MnZrO3 (R-3, no. 148) was studied in DD-RSH-CAM, where its net magnetization equals 0.00 μB/atom.
MnCo2Ni2 (C2/m) was studied in HSE06, where its net magnetization equals 1.92 μB/atom.